DFT results

Calculations on [Ge(HPO4)(H2PO4)(OH)3(H2O)]²⁻(aq) (octahedral, singlet, ligand bound by 2 phosphoryl O, protonated at phosphoryl O ×3; ligand, in any protonation state: phosphate) with B3LYP-D4/C-PCM with 12 explicit outer waters yield an average Ge–O(phosphoryl) bond length of 1.913 Å, a Ge–O(H) bond length (avg.) of 1.870 Å, a d_avg(Ge–OH₂) of 2.030 Å, a total number of HBs donated to the outer solvating waters of 3 and a H-bond count with outer waters (solute as acceptor) of 12.